Computed values

compound & case & method & remark & interaction energy (3 Å apart) [eV] & interaction energy (3.25 Å apart) [eV] & interaction energy (3.5 Å apart) [eV] & interaction energy (3.75 Å apart) [eV] \\
\hline
neutral K atom interacting with a neutral Ca atom in vacuum & lowest electronic state found, relative to the separate atoms & scalar-relativistic LDA & not checked against measurements & 0.344 & -0.001 & -0.198 & -0.293 \\